Calculated properties

At the LAK level, HfMoN (P4/nmm) shows an electronic DOS in a window of about ±0.2 eV centered on the Fermi energy of 0.339 states/eV per atom.
According to HSE06 hybrid DFT, LaHf₂CoIr (Cmcm) has an average volume per atom of 21.0 Å³ per atom.